At the r²SCAN+rVV10 level, the TiCl$_4$ adsorption complex on clean Ru(10$\bar{1}$0) (adsorbed as the whole molecule, 1.09 per square nanometre) shows a shortest Ti_ads–Ru_surf bond distance of 2.51 Å, a shortest Cl_ads–Ru_surf bond distance of 2.39 Å and a largest change in Ti–Cl bond distance upon adsorption of 0.348 Å.